First-principles data

Compound & Space group & Case & Functional & Remark & Principal ⁶⁷Zn hyperfine value (smallest in size) [MHz] & Principal ⁶⁷Zn hyperfine value (middle in size) [MHz] & Principal ⁶⁷Zn hyperfine value (largest in size) [MHz] \\
\hline
InGaZnO4 & P2/m & vacancy of Zn next to interstitial H, Ga and Zn ordered in rows, charge 0, spin 1/2, about C1 symmetry, nucleus: Zn with 4 O at 1.97 to 2.00 Å, 2.0 Å from the atom with the most spin & HSE06 hybrid DFT & this charge is never the stable one; the isotropic part lacks core polarization & -15.1 & -15.3 & -18.0 \\
zinc oxide (ZnO) & - & $\mathrm{V_{Zn}}$ center, charge +1, spin 3/2, about C3v symmetry, nucleus: Zn with 4 O at 1.91 to 2.00 Å, 3.29 Å from the atom with the most spin, mean of 3 alike & HSE06 hybrid DFT & the isotropic part lacks core polarization & -1.49 & -1.68 & -2.04 \\